First-principles data

formula, space group, case, theory, remark, result
tetragonal NaNdTiO4, P4/nmm, "oxygen vacancy, multiplicity 2, Wyckoff letter c, fractional position 0.25, 0.25, 0.91", r2SCAN with HSE06 band edges, "The perfect crystal gains by a distortion that a defect or a carrier set off in another calculation, so it is probably unstable at 0 K, and these numbers are for the undistorted form; 4f levels left out", (2+/+) thermodynamic transition level above the valence band edge 3.55 eV; (2+/+) thermodynamic transition level below the conduction band edge 0.73 eV; (+/0) thermodynamic transition level above the valence band edge 3.75 eV; (+/0) thermodynamic transition level below the conduction band edge 0.53 eV
triclinic Ca4P6O19, P-1, "carbon replacing oxygen, 2i site at (0.39, 0.73, 0.72)", DD-RSH-CAM, -, (-/2-) thermodynamic transition level above the valence band edge 6.46 eV; (-/2-) thermodynamic transition level below the conduction band edge 3.67 eV